DFT results

compound & space group & theory & remark & result \\
\hline
Ni3VSe3S & R3m & DFT (r2SCAN) & metallic, and in good metals electrons carry most of the heat & B/G 1.98; v$_l$ 3.82 km s⁻¹; shear sound velocity 2.10 km s⁻¹; v$_m$ 2.34 km s⁻¹; characteristic Debye temperature Θ 259 K; κ$_{ph}$,min 0.62 W m⁻¹ K⁻¹ \\
V$_3$Ta$_3$C & Fd-3m, #227 & DFT (r2SCAN) & - & EFG tensor eigenvalue V$_{zz}$ for Ta -17.7 ×10²¹ V/m²; EFG asymmetry (Ta) 0.26; magnitude of the Ta quadrupole coupling constant 1360 MHz; highest ν$_{NQR}$(Ta) 289 MHz; EFG tensor eigenvalue V$_{zz}$ for C 0.01 ×10²¹ V/m² \\
CuPd$_{14}$Te & Amm2, #38 & DFT (r2SCAN) & - & DOS at E$_F$ 1.15 per eV per atom \\
C$_3$H$_4$KN$_7$O & P2$_1$, #4 & r2SCAN+rVV10 shifted to the HSE06 gap & - & direct absorption onset at α = 1 μm⁻¹ 5.34 eV; theoretical excess of the optical onset over the energy gap 0.08 eV; direct absorption onset at α = 10 μm⁻¹ 5.34 eV; α$_{direct}$ at λ = 589 nm 0.00 per μm; photovoltaic efficiency limit of a 0.5 μm film from direct optical transitions 0.0 % \\